DFT results

rev-vdW-DF2//r2SCAN+rVV10 predicts that the reaction HfCp(NMe2)3 → C11H22HfN3* + H* (by C-H scission; HfCp(NMe2)3 = (cyclopentadienyl)tris(dimethylamido)hafnium) at a full inhibitor layer of CF3COOH (bound by CF3COOH → C2O2F3* + ½ H2; 6.3 per nm²), less one molecule per cell, on bare Ru(0001) (1.57 nm² cell) (remark: not checked against measurements; a product has no bond to the surface, and might desorb) has a ΔE_r for forming the adsorbed products from the non-interacting reactants of -0.95 eV.
RPBE//rev-vdW-DF2 gives breakdown of Si(CH3)(OH) already adsorbed on molybdenum (110) into CH3* and SiOH* (remark: not checked against measurements) a surface reaction energy ΔE, each adsorbate in its own cell of -0.44 eV.
optB88-vdW//rev-vdW-DF2 gives the reaction CH2OH* → HCHO* + H* on Rh(211) (remark: not checked against measurements) a surface reaction energy ΔE, each adsorbate in its own cell of -0.22 eV.
optB88-vdW//r2SCAN+rVV10 gives the reaction AlMe3 → AlMe2* + Me* (AlMe3 = trimethylaluminium) at a full inhibitor layer of (dimethylamino)trimethylsilane (bound by SiMe3(NMe2) + H* → SiC3H9* + C2H7N; 2.7 per nm²), less one molecule per cell, on a-Al2O3 (7.2 OH/nm²) (1.11 nm² supercell) (remark: not checked against measurements; one patch of a glass that a learned potential made; the slab has a lower form) a ΔE_r for forming the adsorbed products from the non-interacting reactants of -0.06 eV.
r2SCAN+rVV10//rev-vdW-DF2 predicts that the reaction CH3C(N)NC(CH2)CH2* → CH2C(CH2)N* + CH3CN* on Cu(111) (remark: not checked against measurements) has a surface reaction energy ΔE, each adsorbate in its own cell of 0.97 eV.
r2SCAN+rVV10 predicts that the reaction Zr(NMe2)4 → Zr(NMe2)3* + NMe2* (Zr(NMe2)4 = tetrakis(dimethylamido)zirconium) at a full inhibitor layer of bis(dimethylamino)dimethylsilane (bound by SiMe2(NMe2)2 → SiC4H12N* + C2H6N*; 1.3 per nm²) on W(110) (clean surface) (1.48 nm² supercell) (remark: not checked against measurements; a product has no bond to the surface, and might desorb; includes a rearrangement of the surface; the inhibitors move aside, over an unknown barrier) has a ΔE_r for forming the adsorbed products from the non-interacting reactants of -0.72 eV.
optB88-vdW//r2SCAN+rVV10 gives the reaction Hf(NMe2)4 → Hf(NMe2)3* + NMe2* (Hf(NMe2)4 = tetrakis(dimethylamido)hafnium) on a-TiO2 (4.1 OH/nm²) (1.46 nm² supercell) (remark: not checked against measurements; one patch of a glass that a learned potential made) a ΔE_r for forming the adsorbed products from the non-interacting reactants of -1.71 eV.
rev-vdW-DF2 predicts that CH3O* → HCHO* + H* on Ir(111) (remark: not checked against measurements) has a surface reaction energy ΔE, each adsorbate in its own cell of -0.37 eV.
RPBE//rev-vdW-DF2 gives the reaction Si3H8* → SiH3SiH2* + SiH3* on Si-terminated MnP-type RhSi(011) (axes b < a < c) (remark: not checked against measurements; an adsorbate has partly split) a surface reaction energy ΔE, each adsorbate in its own cell of -1.62 eV.
optB88-vdW//r2SCAN+rVV10 predicts that the reaction O-H* + HfCp2Cl2 → O-Hf(C5H5)2Cl* + HCl (HfCp2Cl2 = dichlorobis(cyclopentadienyl)hafnium) at a full inhibitor layer of acetic acid (bound by AcOH + OH* → C2H3O2* + H2O; 3.4 per nm²), less one molecule per cell, on a-SiO2 (4.1 OH/nm²) (1.45 nm² supercell) (remark: not checked against measurements; one patch of a glass that a learned potential made; the separated products may be too high; the slab has a lower form) has a net reaction energy with reactants and products at infinite separation of -0.33 eV.